Calculated properties

| Compound | Space group | Case | Theory | Result |
|---|---|---|---|---|
| GaTi2SiN5 | C2/c | - | DFT (r2SCAN) | E_form -1.27 eV/atom |
| iron(II) oxide | C2/m | - | DFT (r2SCAN) | net magnetization 0.00 μB/atom |
| BaSrGa2Se5 | P21/c | - | DFT (r2SCAN) | net magnetization 0.00 μB/atom |
| F3InTa | P1 | - | DFT (r2SCAN) | average volume per atom 17.7 Å^3/atom |
| B2TiW | Pmc21 | - | DFT (r2SCAN) | E_form -0.82 eV/atom |
| Ge3ScZn2 | Pmm2 | - | DFT (r2SCAN) | net magnetization 0.00 μB/atom |
| Fe4Os | I4/mmm | - | DFT (r2SCAN) | shear modulus μ 97 GPa; Young's modulus 251 GPa |
| NbSe6V | Pm | double counting: fixed, bands: pbesol, kelvin: 600 | PBEsol+DMFT at 600 K with a fixed double counting, paramagnetic | PM-state E_gap (DMFT) 0.0 eV; mass enhancement m*/m from DFT+DMFT 3.83; DMFT electronic specific heat coefficient per formula unit 63.7 mJ/(mol K²); largest screened local moment along one axis from paramagnetic DMFT 1.33 μB; maximum instantaneous local moment along a single axis (DMFT) 2.09 μB |